How well do first-principles methods describe YPtAs (P63/mmc)?

### Lattice constant a
| source | value | notes |
|---|---|---|
| r2SCAN | 4.266 Å | calculated |
| measured | 4.25 Å | AlB2-derivative |

### Lattice constant c
| source | value | notes |
|---|---|---|
| r2SCAN | 15.37 Å | calculated |
| measured | 15.165 Å | AlB2-derivative |